## a-Si:H with 10 at.% H (H12Si108 model), reaction Si-Si + H2S → Si-SH + H-Si of one molecule with one Si-Si bond, at one 2.45 Å bond picked for a low product, with the attacked Si bonded to 1 H and 3 Si, and the leaving Si to 4 Si at angles of 109°, 119° and 122° to the bond
r2SCAN+rVV10 results
remark: barely checked against measurements; a learned potential made the glass; other bonds change too; some cells of the glass have a lower form; probably about 0.2 eV too low, to judge by coupled cluster on molecules
transition-state energy (relative to the free gas and the empty glass): 1.19 eV